Calculated properties

3C-CSi in F-43m, cubic, C-site Hf (Hf_C), defect charge +2, off-center Hf resembling an interstitial next to a vacancy, scattering by free carriers excluded, 1e20 defects per cm³ by r2SCAN + T-matrix and Boltzmann transport (remark: this method missed its lab check on dopants that give free carriers; may not be converged in the phonon mesh) -> κ_L (300 K, defect mass perturbation only) 170 W/(m K)